{"compound": "single-layer MoS2 with an amorphous Al2O3 overlayer", "system": "S atom (bonded to 3 Mo at 2.36 to 2.37 Å; 3.2 Å from the defect's centre; 1.5 Å into the monolayer MoS2 from the other interface) at an S vacancy (charge -1; spin moment 1 μB; 1.6 Å into the monolayer MoS2 from the interface) in a stack", "method": "HSE06 on HSE06+D3(BJ) geometries", "remark": "one small model of the interface", "intrinsic-atomic-orbital (IAO) charge of S (ground state) [e]": -0.19}